DFT results

PBE gives PtMn [P4/mmm] (remark: doubtful: the run may have ended in a false, metastable or unconverged electronic or spin state) a mean density of states in a window of roughly ±0.4 eV centred on EF of 0.525 states/eV per atom and a highest spin moment of any atom of 3.625 Bohr magnetons. Experiment gives it an ordered moment of 4.3 μB (tetragonal, for Mn, 290 K).
PBEsol predicts that Co3Ni2Si10 [C2/m] (-1% uniaxial strain along [001]) has a mean density of states in a window of roughly ±0.4 eV centred on EF of 0.210 states/eV per atom, a strain energy of 1.195 meV per atom and a σ_uniaxial (tensile > 0) of -2.985 GPa.
PBEsol predicts that FeMnAs [#137] (keeping the LiMnAs lattice) has a mean density of states in a window of roughly ±0.4 eV centred on EF of 0.866 states/eV per atom, a spin polarisation near the Fermi level of -52.41 % and a highest spin moment of any atom of 3.407 Bohr magnetons. Experiment gives unstrained FeMnAs (P4/nmm) an ordered moment of 3.6 μB (for Mn, neutron diffraction).
vdW-DF2 predicts that KIr4O8 [#87] (+1% uniaxial deformation along [001]) (remark: doubtful: the average over energy may be far from the value at the Fermi level itself, and can even change the other way) has a mean density of states in a window of roughly ±0.4 eV centred on EF of 0.547 states/eV per atom.
PBE gives B13C2 [#166] (+0.75% equibiaxial strain in (10-10)) a mean density of states in a window of roughly ±0.4 eV centred on EF of 0.211 states/eV per atom, a strain energy of 1.150 meV per atom and an average in-plane stress (tensile positive) of 3.852 GPa.
PBE predicts that Zr2Mo2InTe8 [#44] (+0.5% equibiaxial strain in (001)) has a mean density of states in a window of roughly ±0.4 eV centred on EF of 0.360 states/eV per atom, a spin polarisation near the Fermi level of -5.51 %, a highest spin moment of any atom of 0.151 Bohr magnetons, a strain energy of 0.243 meV per atom and an average in-plane stress (tensile positive) of 0.370 GPa.
GFN1-xTB (tight binding) predicts that GeSi5C5Sn [#156] has a mean density of states in a window of roughly ±0.4 eV centred on EF of 0.253 states/eV per atom.
r2SCAN gives W3CrFe8 [P3m1] a mean density of states in a window of roughly ±0.4 eV centred on EF of 0.813 states/eV per atom, a spin polarisation near the Fermi level of 8.84 % and a highest spin moment of any atom of 2.618 Bohr magnetons.
r2SCAN+D3(BJ) gives MoReS2Te2 [#31] a mean density of states in a window of roughly ±0.4 eV centred on EF of 0.280 states/eV per atom.
BLYP gives SbNb2AsO10 [#6] ((001) plane strained biaxially by +3.6%, remaining dimensions unchanged) (remark: doubtful) a mean density of states in a window of roughly ±0.4 eV centred on EF of 0.119 states/eV per atom.
PBEsol predicts that Cu6Sn5 [C2/c] (+1% biaxial strain in the (001) plane) has a mean density of states in a window of roughly ±0.4 eV centred on EF of 0.335 states/eV per atom, a strain energy of 1.631 meV per atom and an average in-plane stress (tensile positive) of 1.541 GPa.
LDA predicts that Zr3Mo3C2N4 [#156] has a mean density of states in a window of roughly ±0.4 eV centred on EF of 0.434 states/eV per atom.
PBE+D3(BJ) predicts that W2MoReSe8 [#156] (P = 8 GPa) has a mean density of states in a window of roughly ±0.4 eV centred on EF of 0.237 states/eV per atom and a highest spin moment of any atom of 0.000 Bohr magnetons.
PBE+D3(BJ) predicts that Ti3VS8 [#10] (keeping the Hf3VS8 lattice) has a mean density of states in a window of roughly ±0.4 eV centred on EF of 0.410 states/eV per atom, a spin polarisation near the Fermi level of 55.08 % and a highest spin moment of any atom of 1.083 Bohr magnetons.
GFN1-xTB (tight binding) gives Si3CGe2 [#8] (-1% equibiaxial strain in (010)) a mean density of states in a window of roughly ±0.4 eV centred on EF of 0.135 states/eV per atom, a strain energy of 2.358 meV per atom and an average in-plane stress (tensile positive) of -2.050 GPa.
LDA gives TiMoTe4 [#11] (-3% equibiaxial strain in (001)) a mean density of states in a window of roughly ±0.4 eV centred on EF of 0.468 states/eV per atom, a strain energy of 19.21 meV per atom and an average in-plane stress (tensile positive) of -3.939 GPa.